{"formula": "SiC", "sg": "No. 44", "case": "Cᵢ (q = 0) center, C-rich chemical potentials, 32 atoms per supercell, biaxial ε∥ = -3% in (110)", "xc": "PBEsol", "formation energy [eV]": 7.18}
{"formula": "Hf2CN", "sg": "P4/mmm", "xc": "PBEsol", "volume [Å³ per atom]": 11.8}
{"formula": "IrRh₂Al₃", "sg": "No. 12", "xc": "PET-OMat-S (machine-learned potential)", "lowest optical phonon at the zone centre (negative if imaginary) [cm⁻¹]": 111.9}
{"formula": "B32 LiAl (110)", "case": "8.9 Å thick film", "xc": "r2SCAN", "density of states within about 0.2 eV of the Fermi level [states/eV per atom]": 0.297}
{"formula": "ordered Sr₀.₅Ca₀.₅Zn₂P₂", "sg": "No. 2", "case": "In_{Zn} center (site 2 of 2), 1 out of 12", "xc": "r2SCAN", "lattice constant a [Å]": 4.099, "lattice constant b [Å]": 7.098, "lattice constant c [Å]": 8.052, "mean distance from the doped site to its 4 nearest neighbours [Å]": 2.555, "change in volume per atom [%]": 2.118}
{"formula": "KAgSiO₃", "sg": "No. 15", "xc": "PBEsol", "volume [Å³ per atom]": 14.1}
{"formula": "Ga₂AlP₃ (010)", "sg": "No. 44", "case": "11.7 Å thick film", "xc": "PBE0@PBE", "theoretical smallest direct gap [eV]": 3.187}
{"formula": "ordered CsCl₀.₂Br₀.₈ (100)", "sg": "No. 87", "case": "5.6 Å thick film", "xc": "PBE", "theoretical smallest direct gap [eV]": 4.833}
{"formula": "hcp Hf (101̄0)", "case": "13.7 Å thick film", "xc": "PBE", "remark": "doubtful: it includes the strain energy of another functional's geometry", "surface energy [J/m²]": 1.87}
{"formula": "HfZrN2", "sg": "P-6m2", "case": "neutral N vacancy, 36-atom cell", "xc": "r2SCAN", "mean outward shift of the defect site's first shell of neighbours [Å]": 0.028, "largest shift of a host atom [Å]": 0.093}
{"formula": "ordered In₀.₆Ga₀.₄P₀.₈As₀.₂", "sg": "No. 160", "xc": "PBE", "bulk modulus [GPa]": 62}
{"formula": "GaPb2Sn2", "sg": "P2/c", "case": "(100) surface, 12.2 Å film", "xc": "LDA", "work function [eV]": 3.86}